HSE06 on r2SCAN geometries gives an O atom (neighbours Ga at 1.88 Å (which has 4 O), Ga at 1.89 Å (3 O), Ga at 1.92 Å (4 O); 3.01 Å from the defect) at an O vacancy (charge 0; the missing O was bonded to 1 In and 2 Ga; nearest metals Ga at 1.7 Å, In at 1.9 Å, Ga at 2.4 Å, In at 3.3 Å and Ga at 3.4 Å) in amorphous phase of InGaZnO4 (3 K/ps quench) (remark: such values missed their lab check; a learned potential made the glass) a ¹⁷O QCC (C_Q) of 5.41 MHz and an EFG tensor asymmetry of 0.58.